According to r2SCAN+rVV10, the band of the O-H stretch of hydrogen-bonded OH bonded to Si (one mode per cell) at the reacting site before the step O-HfCl3* + tBuOH → O-HfCl2(OtBu)* + HCl (earlier: HfCl4 binds at O-H and loses Cl as HCl) on (101) surface of α-cristobalite SiO2 with 4.9 Q³ silanols/nm² (1.6 nm² cell) (remark: such values missed their lab check in r2SCAN+rVV10) has an ω_harm of 3634 cm-1 and a harmonic wavenumber with deuterium substituted for hydrogen of 2647 cm-1.
According to r2SCAN+rVV10, the band of the antisymmetric deformation of GeH3 bonded to Si (mixed with the antisymmetric deformation of GeH3 bonded to Ge; 2 modes per cell) at the reacting site after the step Ge2H6(g) → GeH3* + GeH3* (at the two atoms of one dimer (bare Si and bare Ge)) on Si(001)-(2×1) slab with the remaining surface sites passivated by hydrogen (2.4 nm² cell) (remark: the product may have lower forms) has an ω_harm (intensity-weighted mean) of 879 cm-1 and a harmonic wavenumber with deuterium substituted for hydrogen of 625 cm-1.